DFT results

SiO2 on Si(001) under 1.5% biaxial compression, mean line of the regular Si atoms inside the amorphous SiO2 in a stack by PBEsol ΔSCF on HSE06 geometries (remark: one small model of the interface; includes this model's interface dipole) => Si 2p BE (vs. Si VBM, calibrated to one measured line) 103.55 eV
HfO<sub>2</sub>/SiO<sub>2</sub> on Si<sub>0.75</sub>Ge<sub>0.25</sub>(001) pseudomorphically strained to Si, mean line of the regular Si atoms inside the amorphous SiO2 on the channel's upper face in a stack by r2SCAN ΔSCF on HSE06 geometries (remark: one small model of the interface; the alloy is an ordered stand-in; includes this model's interface dipole) => Si 2p core-level binding energy with respect to the valence band maximum of Si<sub>0.75</sub>Ge<sub>0.25</sub>, calibrated against one experimental line 103.36 eV
HfO2/SiO2 on Si(001) (model 2), mean line of the regular Si atoms inside the amorphous SiO2 on the channel's upper face in a stack by HSE06 ΔSCF (remark: one small model of the interface; includes this model's interface dipole) => Si 2p BE (vs. Si VBM, calibrated to one measured line) 103.21 eV
amorphous SiO2 between Mo(110) electrodes with 1.8 more O per nm², mean line of the regular Si atoms 3 to 5.5 Å from the metal in the amorphous SiO2 in a stack by r2SCAN ΔSCF (remark: one small model of the interface; the stack has a lower, rebuilt form; the oxide's binding energies are probably too high) => BE(Si 2p) from the Fermi level after calibration against a single measured line 103.69 eV
metal-insulator-metal stack (amorphous SiO<sub>2</sub>, W(110) electrodes, O excess of 1.8 atoms/nm²), Si atom (bonded to 4 O at 1.59 to 1.66 Å; 3.0 Å into the amorphous SiO2 from the electrode's outer plane) in a stack by LAK ΔSCF on r2SCAN geometries (remark: atoms' shifts narrowly missed their lab check; one small model of the interface; the stack has a lower, rebuilt form; the oxide's binding energies are probably too high) => BE(Si 2p) from the Fermi level after calibration against a single measured line 103.63 eV
SiO<sub>2</sub>/Ge(001), mean line of the regular Si atoms inside the amorphous SiO2 in a stack by HSE06 ΔSCF (remark: one small model of the interface) => Ge-VBM-referenced Si 2p binding energy E<sub>b</sub> with single-line calibration to experiment 103.02 eV
Si<sub>0.75</sub>Ge<sub>0.25</sub>(110)/SiO<sub>2</sub> heterostructure with the Si<sub>0.75</sub>Ge<sub>0.25</sub> epitaxially strained to Si, mean line of the regular Si atoms inside the Si0.75Ge0.25 in a stack by HSE06 ΔSCF (remark: one small model of the interface) => Si 2p core-level binding energy with respect to the valence band maximum of Si<sub>0.75</sub>Ge<sub>0.25</sub>, calibrated against one experimental line 99.41 eV
TiN(001)/a-HfO<sub>2</sub>/TiN(001) stack with 5.2 extra O atoms per nm², added Si atom (bonded to 2 O at 1.66 to 1.68 Å and 2 N at 1.74 to 1.77 Å; 0.9 Å outside the electrode's outer plane) at Si on Ti's site (0.9 Å outside the electrode's outer plane) in a stack by PBEsol ΔSCF on r2SCAN geometries (remark: atoms' shifts narrowly missed their lab check; one small model of the interface; the stack has a lower, rebuilt form; includes a wider rearrangement of the stack; atoms move off their sites; the oxide's binding energies are probably too high) => BE(Si 2p) from the Fermi level after calibration against a single measured line 101.33 eV
a-SiO<sub>2</sub>-coated a-InGaZnO<sub>4</sub>, mean line of the regular Si atoms inside the amorphous SiO2 in a stack by HSE06 ΔSCF (remark: one small model of the interface) => E<sub>B</sub>(Si 2p) with respect to the VBM of a-InGaZnO<sub>4</sub>, calibrated with a single experimental peak 100.33 eV
Hf<sub>0.5</sub>Zr<sub>0.5</sub>O<sub>2</sub> on Si(001) with an interfacial SiO<sub>2</sub> layer, mean line of the regular Si atoms inside the Si in a stack by PBEsol ΔSCF on HSE06 geometries (remark: one small model of the interface) => Si 2p BE (vs. Si VBM, calibrated to one measured line) 99.59 eV
Si<sub>2</sub>N<sub>2</sub>O/Si(001), mean line of the regular Si atoms inside the Si in a stack by HSE06 ΔSCF (remark: one small model of the interface) => Si 2p BE (vs. Si VBM, calibrated to one measured line) 99.16 eV
amorphous SiO2 between Ru(0001) electrodes with 1.1 more O per nm², Si atom (bonded to 4 O at 1.60 to 1.63 Å; 5.5 Å into the amorphous SiO2 from the electrode's outer plane) in a stack by r2SCAN ΔSCF (remark: atoms' shifts narrowly missed their lab check; one small model of the interface; the oxide's binding energies are probably too high) => BE(Si 2p) from the Fermi level after calibration against a single measured line 103.47 eV
SiO<sub>2</sub> on the polar planes of SiC (4H polytype), mean line of the regular Si atoms inside the amorphous SiO2 in a stack by HSE06 ΔSCF (remark: one small model of the interface; includes this model's interface dipole) => Si 2p binding energy relative to the 4H-SiC valence band maximum, calibrated to one measured line 101.73 eV
β-Ga<sub>2</sub>O<sub>3</sub>(-201) capped with amorphous SiO<sub>2</sub>, mean line of the regular Si atoms inside the amorphous SiO2 in a stack by PBEsol ΔSCF on HSE06 geometries (remark: one small model of the interface) => core-level Si 2p binding energy (from the valence band maximum of β-Ga2O3, calibrated to one measured line) 101.11 eV
Si<sub>3</sub>N<sub>4</sub>/Si(001), mean line of the regular Si atoms inside the Si in a stack by r2SCAN ΔSCF on HSE06 geometries (remark: one small model of the interface) => Si 2p BE (vs. Si VBM, calibrated to one measured line) 99.30 eV
1L MoS<sub>2</sub> covered by amorphous SiO<sub>2</sub>, mean line of the regular Si atoms inside the amorphous SiO2 in a stack by r2SCAN ΔSCF on HSE06+D3(BJ) geometries (remark: one small model of the interface) => core-level Si 2p binding energy (from the valence band maximum of monolayer MoS2, calibrated to one measured line) 102.60 eV
TiN(001)/a-SiO<sub>2</sub>/TiN(001) stack with 1.7 extra O atoms per nm², Si atom (bonded to 3 O at 1.59 to 1.74 Å and 1 Si at 2.36 Å; 1.4 Å from the defect's centre; 2.9 Å into the amorphous SiO2 from the electrode's outer plane) at an O vacancy (3.8 Å into the amorphous SiO2 from the electrode's outer plane) in a stack by r2SCAN ΔSCF (remark: atoms' shifts narrowly missed their lab check; one small model of the interface; the oxide's binding energies are probably too high) => BE(Si 2p) from the Fermi level after calibration against a single measured line 102.43 eV
(0001) GaN capped with Al<sub>2</sub>SiO<sub>5</sub>, mean line of the regular Si atoms inside the amorphous Al2SiO5 in a stack by HSE06 ΔSCF (remark: one small model of the interface) => Si 2p core-level binding energy with respect to the valence band maximum of GaN, calibrated against one experimental line 100.52 eV